Simulation summary

[DFT (r2SCAN)] Mg4PdAu3 (R-3m), (10-11) surface, ending in Au over Mg, Au, Mg and Pd: work function = 4.0 eV
[DFT (r2SCAN)] GaVO2 (R-3m), (0001) surface, ending in half a plane of Ga over O: work function = 4.3 eV
[DFT (r2SCAN)] YCr2Al20 (Fd-3m, No. 227), (100) face, top layer 2 Al, then 4 Al (out of YAl4) and 2 Al: work function = 4.5 eV
[DFT (r2SCAN)] type-II clathrate CsNa2Si17, (111) face, top layer Na, then CsSi6: work function = 3.4 eV